Simulation summary

DFT-PBEsol predicts that Ca6SiGeO2 (Imm2) has an energy of mixing from Ca3SiO and Ca3GeO in the Imma structure of 0.032 meV/atom.
DFT-PBEsol gives orthorhombic ordered Ca3Si0.25Ge0.75O (Pmm2, #25) an energy of mixing from Ca3SiO and Ca3GeO in the Imma structure of 0.012 meV/atom.